First-principles data

- Cu4Ni2InSn [Imma]: r2SCAN (remark: doubtful: the cell and its end members may not have kept one structure) enthalpy of mixing ΔH_mix from the P4/nmm end members Cu2NiSn and Cu2NiIn -1.522 meV/atom